Calculated properties

B4 ZnO, copper–vacancy complex (Cu_{Zn}–V_{Zn}), charge -1, spin 1, about Cs symmetry, nucleus: Zn with 4 O at 1.96 to 2.01 Å, 3.28 Å from the atom with the most spin, mean of 2 alike / HSE (remark: the isotropic part lacks core polarization) / ⁶⁷Zn A-tensor principal value closest to zero -2.10 MHz / intermediate-magnitude principal value of the ⁶⁷Zn hyperfine tensor -2.34 MHz / largest-magnitude principal value of the ⁶⁷Zn hyperfine tensor -2.89 MHz
InGaZnO4 (P2/m, no. 10), nitrogen–zinc complex (N_{O}–Zn_{Ga}), Ga and Zn ordered in rows, charge +1, spin 1/2, on the O site with 2 Ga and 2 Zn at a mean 1.99 Å, about Cs symmetry, nucleus: Zn with 4 O at 1.91 to 2.01 Å, part of the defect, 3.16 Å from the atom with the most spin / HSE (remark: this charge is never the stable one; the isotropic part lacks core polarization) / ⁶⁷Zn A-tensor principal value closest to zero -0.08 MHz / intermediate-magnitude principal value of the ⁶⁷Zn hyperfine tensor -0.37 MHz / largest-magnitude principal value of the ⁶⁷Zn hyperfine tensor -0.37 MHz